Relaxed structures from a DFT study of these cases:
- an O vacancy with added NH near the interface of SiO2 on Si(001) (model 2)
- an O vacancy near the interface of SiO2 on Si(001) (model 2)

They can include metastable forms and reference structures, such as a clean host or a free molecule. Learned potentials proposed many of the starting structures, and made any amorphous part.

A periodic cell (H7NO83Si167, charge +2), relaxed in r2SCAN:
258
Lattice="12.1738 0 0 0 12.1738 0 0.0833 -0.0539 29.9199" pbc="T T T"
H 12.141 8.188 0.072
Si 9.078 6.947 0.205
Si 7.023 10.745 0.531
Si 4.117 5.249 0.659
O 7.865 7.929 0.68
Si 0.934 0.405 0.812
O 8.615 5.569 0.924
H 3.522 1.232 1.122
Si 10.068 3.003 1.085
O 3.88 6.798 1.071
Si 11.171 7.753 1.091
Si 4.91 1.757 1.21
Si 0.03 4.093 1.212
O 2.038 11.416 1.156
Si 10.906 11.641 1.261
Si 7.314 8.845 1.935
O 2.977 9.092 1.91
Si 6.143 0.048 2.205
Si 8.736 4.586 2.227
Si 1.132 2.329 2.296
Si 4.739 3.755 2.363
Si 3.543 7.644 2.42
Si 9.914 1.143 2.484
Si 12.056 6.061 2.461
Si 10.983 9.648 2.467
Si 2.506 10.561 2.462
Si 6.737 4.267 3.531
Si 5.593 7.995 3.524
Si 7.921 0.657 3.638
Si 9.025 9.185 3.636
Si 4.354 11.495 3.622
Si 2.958 3.001 3.674
Si 1.791 6.661 3.712
Si 10.274 5.452 3.821
Si 0.62 10.22 3.841
Si 11.643 1.811 3.874
Si 6.128 6.116 4.902
Si 3.672 1.158 4.979
Si 7.299 2.473 4.993
Si 9.631 7.341 5.045
Si 4.932 9.709 5.021
Si 8.478 10.991 5.025
Si 2.395 4.825 5.056
Si 0.032 12.1 5.137
Si 10.967 3.65 5.163
Si 1.22 8.418 5.168
Si 4.286 5.472 6.316
Si 1.888 0.564 6.421
Si 5.481 1.825 6.356
Si 9.101 3.03 6.427
Si 7.848 6.697 6.414
Si 11.489 7.88 6.437
Si 3.093 9.088 6.414
Si 6.698 10.358 6.421
Si 10.322 11.538 6.418
Si 0.613 4.266 6.488
Si 4.872 3.648 7.725
Si 6.079 0.006 7.752
Si 9.72 1.194 7.772
Si 1.24 2.392 7.776
Si 8.491 4.867 7.769
Si 12.14 6.082 7.82
Si 3.672 7.259 7.753
Si 7.265 8.523 7.777
Si 10.925 9.719 7.784
Si 2.466 10.909 7.778
Si 7.908 0.58 9.127
Si 11.574 1.773 9.12
Si 3.058 3.031 9.122
Si 6.675 4.245 9.131
Si 1.821 6.712 9.126
Si 5.446 7.916 9.144
Si 9.094 9.112 9.132
Si 0.608 10.327 9.121
Si 4.277 11.568 9.13
Si 10.306 5.456 9.153
Si 3.646 1.189 10.5
Si 7.261 2.39 10.479
Si 10.933 3.595 10.459
Si 2.429 4.866 10.458
Si 6.084 6.093 10.482
Si 9.719 7.309 10.49
Si 1.211 8.527 10.51
Si 4.848 9.746 10.51
Si 8.511 10.936 10.498
Si 12.177 12.127 10.511
Si 9.108 2.952 11.812
Si 0.585 4.244 11.784
Si 4.251 5.481 11.824
Si 7.892 6.733 11.85
Si 1.845 0.544 11.877
Si 5.459 1.792 11.883
Si 11.529 7.937 11.85
Si 3.014 9.183 11.882
Si 6.675 10.377 11.852
Si 10.354 11.484 11.872
Si 1.239 2.426 13.118
Si 8.479 4.82 13.08
Si 12.11 6.068 13.116
Si 9.688 1.119 13.198
Si 4.859 3.657 13.188
Si 3.664 7.326 13.152
Si 7.329 8.595 13.221
Si 10.966 9.708 13.329
Si 6.014 12.133 13.279
Si 2.4 10.926 13.373
Si 11.603 1.739 14.415
Si 10.26 5.433 14.442
Si 1.766 6.732 14.393
Si 3.027 3.052 14.522
Si 6.713 4.273 14.516
Si 5.482 7.973 14.514
Si 7.866 0.523 14.613
Si 9.11 9.175 14.698
Si 0.573 10.297 14.8
Si 4.247 11.501 14.755
Si 11.023 3.589 15.675
Si 2.477 4.99 15.731
Si 6.311 6.201 15.804
Si 9.359 7.111 15.844
Si 3.639 1.287 15.948
Si 7.376 2.464 15.858
Si 12.153 0.116 16.019
Si 1.111 8.286 16.017
Si 4.833 9.579 16.128
Si 8.466 10.982 16.172
O 7.833 6.639 16.405
Si 9.423 2.575 17.043
Si 4.184 6.029 17.03
Si 0.526 4.487 17.053
Si 5.528 2 17.186
Si 11.408 7.197 17.202
Si 10.119 0.237 17.274
Si 3.182 8.22 17.303
Si 1.8 0.859 17.356
Si 6.728 9.955 17.558
N 11.757 5.675 17.787
O 5.321 3.349 18.069
O 5.951 0.832 18.209
H 2.177 11.876 18.207
O 11.214 8.293 18.388
Si 1.458 2.939 18.513
H 10.133 4.407 18.45
O 9.451 3.686 18.599
Si 4.253 4.395 18.7
O 3.01 8.53 18.905
O 2.888 3.569 19.007
Si 6.002 11.619 19.02
O 9.774 10.225 19.341
O 8.803 7.847 19.425
Si 7.251 8.393 19.368
O 6.237 7.114 19.507
Si 10.463 11.68 19.471
Si 10.191 8.687 19.553
O 4.531 11.35 19.64
O 0.492 2.859 19.815
O 12.037 11.668 19.889
O 8.016 2.114 20.092
O 4.857 4.928 20.099
Si 9.012 3.357 20.249
O 7.068 11.83 20.232
Si 2.932 8.325 20.517
H 7.024 9.228 20.571
O 9.65 0.214 20.682
Si 5.361 6.355 20.666
O 2.32 0.023 20.799
Si 8.112 0.679 20.896
O 1.435 7.893 20.931
O 10.977 8.604 20.944
O 10.363 2.966 20.994
O 8.285 4.582 20.98
O 4.06 7.259 21.011
Si 3.647 11.265 20.99
Si 11.954 2.735 21.25
O 3.231 9.731 21.233
Si 0.752 12.078 21.201
Si 12.193 7.869 21.715
O 0.152 1.275 21.816
O 11.73 6.325 21.794
O 6.3 5.987 21.944
O 4.553 11.728 22.232
H 7.859 0.826 22.327
O 0.212 3.828 22.33
Si 7.354 4.812 22.328
O 0.672 10.932 22.303
O 6.655 3.391 22.713
Si 12.049 5.27 22.964
O 0.097 8.592 23.173
O 8.264 5.239 23.595
Si 12.229 10.166 23.57
O 4.978 1.588 23.735
O 1.174 5.809 23.73
Si 4.598 0.022 23.775
O 10.725 10.731 23.791
O 10.837 5.271 24.012
Si 6.144 2.636 24.072
O 3.141 11.922 24.425
Si 9.446 4.785 24.623
O 5.713 11.413 24.627
O 9.55 3.171 24.727
O 7.346 1.832 24.815
O 8.212 10.658 24.754
O 5.626 6.37 24.945
O 0.98 10.451 24.875
O 5.542 3.767 25.042
O 3.264 5.205 25.004
O 6.333 8.892 24.951
Si 9.737 11.091 25.022
O 9.69 0.534 25.231
Si 1.683 5.404 25.195
Si 6.737 10.405 25.34
Si 8.846 1.903 25.438
Si 4.774 5.104 25.482
Si 2.395 10.966 25.49
O 0.998 3.978 25.603
Si 6.064 7.612 25.88
O 3.337 9.707 25.878
O 9.23 5.46 26.08
O 1.316 6.615 26.21
O 10.303 10.169 26.225
O 2.928 2.438 26.562
O 7.399 7.251 26.718
O 0.461 1.556 26.817
Si 1.394 2.906 26.761
O 4.876 7.908 26.937
O 2.147 11.738 26.886
O 8.767 2.22 27.021
O 6.688 10.55 26.975
O 4.761 5.156 27.1
H 3.641 2.66 27.17
Si 8.297 6.032 27.272
Si 3.746 8.997 27.283
O 12.031 8.501 27.497
Si 1.11 7.435 27.591
Si 11.134 9.868 27.565
Si 0.903 0.227 27.665
O 7.332 4.819 27.77
O 2.441 8.303 27.937
O 11.998 11.213 27.853
O 5.455 2.922 28.077
O 1.158 3.694 28.14
Si 5.794 4.515 28.145
O 5.51 0.299 28.263
O 4.429 10.057 28.318
Si 5.838 10.873 28.341
O 9.286 0.142 28.498
Si 8.879 1.712 28.533
O 9.169 6.602 28.522
O 0.926 6.286 28.743
O 10.014 9.774 28.765
Si 5.874 1.677 29.035
O 1.274 0.735 29.168
O 7.467 1.811 29.31
Si 1.319 4.791 29.289
O 9.887 2.634 29.401
O 5.5 5.13 29.605
Si 9.396 11.08 29.575
O 2.885 4.725 29.761

A periodic cell (H7NO83Si167, charge -1, net moment 1 μB), relaxed in r2SCAN:
258
Lattice="12.1738 0 0 0 12.1738 0 0.0833 -0.0539 29.9199" pbc="T T T"
H 12.106 8.182 0.048
Si 9.06 6.955 0.211
Si 7.025 10.758 0.543
Si 4.105 5.256 0.669
O 7.849 7.949 0.654
Si 0.934 0.419 0.82
O 8.585 5.579 0.919
H 3.523 1.248 1.094
Si 10.061 3.021 1.087
O 3.859 6.807 1.055
Si 11.157 7.76 1.093
O 2.043 11.43 1.136
Si 4.91 1.77 1.216
Si 0.023 4.105 1.221
Si 10.909 11.652 1.254
Si 7.315 8.851 1.943
O 2.985 9.109 1.874
Si 6.142 0.062 2.216
Si 8.732 4.599 2.23
Si 1.136 2.342 2.298
Si 4.735 3.767 2.37
Si 3.54 7.661 2.414
Si 9.919 1.162 2.475
Si 12.055 6.077 2.465
Si 10.99 9.664 2.462
Si 2.511 10.572 2.452
Si 6.739 4.28 3.531
Si 5.588 8.01 3.503
Si 7.929 0.669 3.633
Si 9.029 9.195 3.619
Si 4.348 11.506 3.616
Si 2.959 3.009 3.683
Si 1.798 6.684 3.706
Si 10.268 5.468 3.816
Si 0.635 10.229 3.826
Si 11.644 1.821 3.873
Si 6.125 6.133 4.889
Si 3.678 1.171 4.979
Si 7.307 2.486 4.985
Si 9.644 7.357 5.044
Si 4.938 9.72 5.014
Si 8.492 11.001 5.015
Si 2.393 4.845 5.051
Si 0.048 12.113 5.129
Si 10.966 3.666 5.156
Si 1.22 8.438 5.171
Si 4.291 5.487 6.309
Si 1.893 0.569 6.42
Si 5.488 1.836 6.353
Si 9.109 3.038 6.426
Si 7.857 6.707 6.398
Si 11.502 7.89 6.441
Si 3.103 9.101 6.405
Si 6.704 10.367 6.404
Si 10.335 11.544 6.406
Si 0.615 4.275 6.486
Si 6.098 0.018 7.742
Si 4.881 3.667 7.72
Si 3.679 7.275 7.749
Si 9.738 1.2 7.763
Si 1.249 2.403 7.773
Si 8.502 4.879 7.764
Si 12.146 6.093 7.822
Si 7.281 8.535 7.765
Si 10.941 9.733 7.784
Si 2.481 10.926 7.777
Si 7.923 0.588 9.116
Si 11.583 1.782 9.12
Si 3.069 3.042 9.118
Si 6.689 4.254 9.128
Si 1.836 6.719 9.128
Si 5.467 7.921 9.133
Si 9.11 9.124 9.126
Si 0.622 10.338 9.118
Si 4.293 11.576 9.123
Si 10.32 5.464 9.156
Si 3.667 1.208 10.496
Si 7.292 2.394 10.471
Si 10.944 3.603 10.469
Si 2.446 4.876 10.462
Si 6.101 6.103 10.479
Si 9.729 7.32 10.493
Si 1.226 8.54 10.512
Si 4.874 9.761 10.491
Si 8.529 10.95 10.494
Si 12.195 12.138 10.515
Si 9.12 2.965 11.822
Si 0.603 4.251 11.793
Si 4.277 5.483 11.822
Si 6.698 10.371 11.847
Si 1.858 0.567 11.88
Si 5.485 1.796 11.872
Si 7.915 6.733 11.858
Si 11.546 7.942 11.859
Si 3.048 9.188 11.868
Si 10.364 11.508 11.876
Si 1.251 2.441 13.145
Si 8.509 4.83 13.103
Si 12.121 6.071 13.132
Si 3.692 7.336 13.144
Si 9.715 1.139 13.218
Si 4.905 3.661 13.188
Si 7.354 8.604 13.225
Si 10.979 9.723 13.325
Si 2.431 10.945 13.35
Si 6.036 12.129 13.269
Si 1.805 6.732 14.378
Si 11.6 1.802 14.463
Si 3.08 3.04 14.511
Si 6.744 4.274 14.536
Si 10.277 5.434 14.482
Si 5.52 7.958 14.516
Si 7.873 0.521 14.606
Si 9.141 9.163 14.71
Si 0.599 10.34 14.766
Si 4.267 11.503 14.753
Si 2.533 4.98 15.703
Si 10.985 3.611 15.797
Si 6.354 6.206 15.825
Si 7.404 2.449 15.856
Si 9.408 7.117 15.89
Si 12.151 0.138 16.022
Si 3.671 1.282 15.97
Si 1.154 8.337 15.969
Si 4.856 9.57 16.115
Si 8.49 10.984 16.16
O 7.867 6.66 16.454
Si 0.625 4.471 16.989
Si 4.219 6.029 17.034
Si 5.572 1.991 17.2
Si 9.357 2.609 17.189
Si 11.483 7.314 17.162
Si 10.101 0.276 17.257
Si 3.207 8.219 17.282
Si 1.806 0.869 17.355
Si 6.744 9.96 17.544
N 12.157 5.863 17.815
O 5.322 3.33 18.096
H 2.179 11.897 18.223
O 6.039 0.855 18.26
Si 1.476 2.953 18.506
O 11.302 8.236 18.495
O 9.134 3.384 18.653
Si 4.262 4.393 18.702
H 11.994 5.755 18.811
O 2.998 8.545 18.891
O 2.895 3.576 19.05
Si 6.033 11.613 19.023
Si 7.268 8.392 19.345
O 9.8 10.212 19.286
O 8.825 7.845 19.427
Si 10.46 11.685 19.428
O 6.247 7.116 19.495
Si 10.206 8.69 19.564
O 4.537 11.386 19.627
O 0.463 2.938 19.787
O 12.037 11.661 19.875
O 4.86 4.933 20.109
Si 8.893 3.235 20.249
O 7.072 11.716 20.273
O 7.868 2.02 20.524
Si 2.937 8.344 20.493
Si 5.367 6.366 20.65
H 7.045 9.198 20.569
O 9.652 0.157 20.682
O 2.318 0.033 20.795
O 1.434 7.928 20.932
Si 8.107 0.508 21.041
O 10.307 2.927 20.974
O 8.239 4.533 20.977
O 4.06 7.274 20.993
O 10.956 8.648 20.988
Si 3.652 11.284 20.968
Si 11.891 2.753 21.199
O 3.242 9.748 21.218
Si 0.744 12.097 21.176
Si 12.193 7.91 21.719
O 0.153 1.305 21.768
O 11.736 6.359 21.777
O 6.296 6.013 21.941
O 4.545 11.744 22.226
O 0.145 3.844 22.298
Si 7.332 4.81 22.306
O 0.663 10.971 22.307
H 7.915 0.382 22.488
O 6.585 3.432 22.751
Si 12.017 5.283 22.941
O 0.112 8.619 23.184
O 8.239 5.244 23.584
Si 12.223 10.198 23.567
O 1.149 5.8 23.716
Si 4.592 0.026 23.769
O 4.96 1.592 23.758
O 10.712 10.744 23.786
O 10.808 5.308 23.995
Si 6.113 2.656 24.096
O 3.135 11.927 24.421
Si 9.422 4.8 24.606
O 5.706 11.41 24.617
O 9.546 3.185 24.712
O 7.331 1.861 24.827
O 8.202 10.652 24.759
O 6.318 8.891 24.945
O 0.965 10.485 24.879
O 3.236 5.225 25.007
O 5.603 6.367 24.957
Si 9.724 11.102 25.019
O 5.495 3.759 25.09
O 9.668 0.546 25.214
Si 1.653 5.415 25.189
Si 6.723 10.404 25.343
Si 8.838 1.924 25.433
Si 4.741 5.11 25.503
Si 2.386 10.984 25.493
O 0.971 3.99 25.601
Si 6.049 7.615 25.881
O 3.32 9.719 25.877
O 9.207 5.466 26.069
O 1.285 6.635 26.192
O 10.3 10.186 26.217
O 2.919 2.487 26.544
O 7.387 7.259 26.713
O 0.457 1.567 26.81
Si 1.379 2.925 26.765
O 4.862 7.923 26.934
O 2.149 11.764 26.885
O 8.784 2.241 27.013
O 6.671 10.549 26.972
O 4.723 5.175 27.118
H 3.62 2.645 27.186
Si 8.279 6.033 27.272
Si 3.735 9.014 27.286
O 12.019 8.516 27.485
Si 1.093 7.445 27.588
Si 11.122 9.885 27.567
Si 0.9 0.243 27.671
O 7.298 4.824 27.745
O 11.999 11.223 27.835
O 2.426 8.314 27.925
O 5.425 2.929 28.074
O 1.139 3.708 28.139
Si 5.765 4.521 28.153
O 5.514 0.311 28.251
O 4.418 10.076 28.312
Si 5.84 10.883 28.358
O 9.274 0.158 28.487
Si 8.882 1.731 28.53
O 9.15 6.597 28.518
O 0.922 6.29 28.726
O 9.999 9.797 28.753
Si 5.865 1.688 29.041
O 1.27 0.753 29.164
O 7.46 1.848 29.283
Si 1.31 4.798 29.302
O 9.89 2.653 29.389
O 5.492 5.139 29.61
Si 9.388 11.104 29.585
O 2.886 4.733 29.737

A periodic cell (H7NO83Si167), relaxed in r2SCAN:
258
Lattice="12.1738 0 0 0 12.1738 0 0.0833 -0.0539 29.9199" pbc="T T T"
H 12.107 8.185 0.054
Si 9.053 6.963 0.216
Si 7.012 10.754 0.543
Si 4.091 5.255 0.671
O 7.836 7.945 0.672
Si 0.927 0.413 0.804
O 8.587 5.586 0.93
H 3.514 1.244 1.127
Si 10.04 3.017 1.082
O 3.843 6.807 1.058
Si 11.149 7.766 1.093
O 2.036 11.431 1.142
Si 4.901 1.77 1.223
Si 0.002 4.107 1.221
Si 10.898 11.653 1.249
Si 7.299 8.855 1.948
O 2.973 9.112 1.886
Si 6.134 0.064 2.215
Si 8.718 4.601 2.234
Si 1.119 2.343 2.288
Si 4.724 3.771 2.374
Si 3.523 7.66 2.415
Si 9.906 1.159 2.473
Si 12.038 6.079 2.464
Si 10.977 9.669 2.463
Si 2.501 10.576 2.456
Si 6.724 4.291 3.541
Si 5.569 8.012 3.509
Si 7.916 0.678 3.635
Si 9.016 9.207 3.623
Si 4.339 11.511 3.616
Si 2.939 3.018 3.676
Si 1.778 6.691 3.705
Si 10.255 5.476 3.822
Si 0.618 10.24 3.823
Si 11.63 1.827 3.866
Si 6.115 6.145 4.906
Si 3.662 1.179 4.974
Si 7.295 2.494 4.992
Si 2.375 4.852 5.047
Si 9.622 7.37 5.047
Si 4.921 9.728 5.017
Si 8.474 11.014 5.021
Si 0.031 12.125 5.123
Si 10.957 3.672 5.154
Si 1.2 8.45 5.164
Si 4.271 5.495 6.309
Si 1.875 0.584 6.414
Si 5.47 1.847 6.35
Si 9.098 3.056 6.426
Si 7.842 6.734 6.415
Si 11.482 7.914 6.435
Si 3.078 9.118 6.396
Si 6.684 10.379 6.407
Si 10.32 11.564 6.401
Si 0.6 4.292 6.483
Si 6.07 0.029 7.743
Si 4.863 3.673 7.719
Si 3.652 7.296 7.731
Si 9.726 1.217 7.762
Si 1.234 2.421 7.767
Si 8.486 4.898 7.766
Si 12.126 6.114 7.814
Si 7.27 8.566 7.784
Si 10.922 9.76 7.784
Si 2.461 10.944 7.772
Si 7.905 0.6 9.102
Si 11.572 1.806 9.119
Si 3.046 3.056 9.121
Si 6.67 4.272 9.122
Si 1.813 6.744 9.118
Si 5.429 7.95 9.113
Si 9.104 9.169 9.147
Si 0.603 10.366 9.12
Si 4.258 11.602 9.128
Si 10.305 5.49 9.155
Si 7.272 2.399 10.45
Si 2.422 4.901 10.449
Si 6.054 6.134 10.447
Si 12.192 -0.001 10.523
Si 3.629 1.227 10.517
Si 10.935 3.629 10.463
Si 9.716 7.349 10.492
Si 1.204 8.566 10.506
Si 4.839 9.782 10.483
Si 8.534 11.005 10.525
Si 9.101 2.973 11.79
Si 0.592 4.282 11.79
Si 4.247 5.509 11.811
Si 7.859 6.78 11.802
Si 6.67 10.4 11.817
Si 1.823 0.602 11.933
Si 5.469 1.814 11.856
Si 11.534 7.968 11.866
Si 3.016 9.218 11.872
Si 10.384 11.591 11.921
Si 8.399 4.843 12.986
Si 12.104 6.087 13.141
Si 3.641 7.357 13.136
Si 1.235 2.51 13.191
Si 4.886 3.677 13.161
Si 7.311 8.636 13.192
Si 6.021 12.147 13.243
Si 9.772 1.253 13.285
Si 10.973 9.762 13.329
Si 2.402 10.954 13.389
Si 10.131 5.49 14.32
Si 1.784 6.735 14.42
Si 7.883 0.529 14.542
Si 3.101 3.059 14.524
Si 6.717 4.287 14.502
Si 5.481 7.982 14.482
Si 11.621 2.053 14.63
Si 9.095 9.23 14.665
Si 0.568 10.334 14.825
Si 4.266 11.528 14.757
Si 2.68 5.023 15.715
Si 9.32 7.164 15.746
Si 7.414 2.433 15.768
Si 6.338 6.232 15.78
Si 12.15 0.213 16.017
Si 3.691 1.307 15.99
Si 10.791 3.961 15.953
Si 1.083 8.261 16.066
Si 4.83 9.582 16.104
Si 8.469 11.025 16.13
O 7.835 6.707 16.396
N 11.71 5.168 16.88
Si 4.317 6.077 17.04
Si 11.344 6.897 16.967
Si 10.091 0.296 17.223
Si 5.638 2.014 17.178
Si 9.281 2.609 17.211
Si 3.204 8.215 17.308
Si 1.826 0.856 17.368
Si 1.134 4.804 17.447
Si 6.72 10.011 17.517
O 5.575 3.444 17.966
H 2.219 11.862 18.196
O 6.038 0.926 18.314
H 1.496 5.845 18.463
Si 1.686 2.892 18.615
O 11.251 7.296 18.556
O 8.859 3.225 18.687
Si 4.456 4.391 18.654
O 10.621 9.889 18.669
O 3.045 8.518 18.922
O 3.21 3.393 18.957
Si 5.998 11.647 19.014
Si 10.662 11.43 19.213
Si 7.303 8.468 19.324
O 8.88 8.049 19.386
Si 10.449 8.438 19.367
O 6.371 7.123 19.455
O 4.505 11.4 19.608
O 12.158 11.755 19.784
O 0.922 2.855 20.043
O 5.005 4.932 20.074
Si 8.998 3.046 20.29
O 7.008 11.673 20.277
Si 3.032 8.301 20.529
O 9.637 11.617 20.464
O 10.563 2.868 20.619
Si 5.511 6.364 20.622
H 7.01 9.229 20.558
O 8.252 1.713 20.788
O 11.138 8.583 20.814
O 2.352 0.024 20.878
Si 8.277 0.12 21.042
O 4.21 7.271 20.986
O 1.567 7.812 21.009
Si 3.683 11.269 20.991
O 8.367 4.311 21.084
Si 12.033 2.692 21.233
O 3.294 9.724 21.233
Si 0.765 12.066 21.177
Si 0.095 7.826 21.689
O 0.123 1.219 21.846
O 11.76 6.294 21.776
O 6.462 5.981 21.884
O 0.611 10.862 22.215
O 4.61 11.717 22.23
Si 7.391 4.718 22.325
O 12.221 3.765 22.407
H 8.181 12.011 22.472
O 6.531 3.401 22.736
Si 12.003 5.25 22.975
O 0.079 8.553 23.148
Si 12.203 10.134 23.519
O 8.238 5.149 23.64
O 1.16 5.749 23.722
Si 4.607 -0.007 23.777
O 4.954 1.563 23.797
O 10.702 10.697 23.771
O 10.805 5.341 24.038
Si 6.115 2.627 24.098
O 3.138 11.873 24.39
O 5.712 11.39 24.649
O 9.618 3.151 24.75
Si 9.447 4.763 24.652
O 7.372 1.846 24.778
O 0.965 10.437 24.813
O 8.207 10.619 24.787
O 5.589 6.347 24.946
O 3.241 5.165 25.021
O 6.318 8.868 24.959
Si 9.734 11.066 25.016
O 5.524 3.729 25.113
O 9.687 0.51 25.216
Si 1.66 5.377 25.198
Si 8.862 1.892 25.427
Si 6.728 10.377 25.364
Si 4.753 5.078 25.504
Si 2.371 10.938 25.456
O 0.965 3.962 25.624
Si 6.04 7.585 25.881
O 3.302 9.679 25.868
O 9.217 5.422 26.114
O 1.297 6.606 26.195
O 10.318 10.157 26.215
O 2.9 2.428 26.578
O 7.375 7.215 26.713
O 0.434 1.541 26.818
Si 1.365 2.892 26.781
O 2.116 11.725 26.842
O 4.857 7.9 26.938
O 8.754 2.205 27.007
O 6.672 10.526 26.995
O 4.739 5.164 27.12
H 3.614 2.644 27.188
Si 8.276 6.008 27.292
Si 3.724 8.987 27.28
O 12.015 8.486 27.493
Si 1.091 7.418 27.585
Si 11.122 9.856 27.572
Si 0.892 0.21 27.658
O 7.307 4.8 27.791
O 2.422 8.287 27.932
O 11.995 11.193 27.86
O 5.416 2.918 28.088
O 1.128 3.674 28.16
Si 5.766 4.508 28.165
O 5.487 0.292 28.264
O 4.401 10.056 28.307
Si 5.818 10.865 28.36
O 9.274 0.145 28.489
Si 8.863 1.712 28.527
O 9.142 6.603 28.53
O 0.908 6.269 28.728
O 9.99 9.776 28.756
Si 5.849 1.671 29.043
O 1.281 0.724 29.15
O 7.444 1.811 29.291
Si 1.297 4.781 29.303
O 9.859 2.65 29.39
O 5.478 5.132 29.619
Si 9.381 11.087 29.578
O 2.869 4.72 29.754
